We ran AM05 on CrNiAs (P-62m, no. 189) (remark: doubtful: it includes the strain energy of another functional's geometry) and found that its ΔE_f is -0.21 eV atom⁻¹.
When Ba2SrTi3O9 (P-3m1, no. 164) (-3% strain along the [11-20] axis, no transverse cell relaxation) is calculated with GGA-PBE, the average electron effective mass is 0.57 mₑ.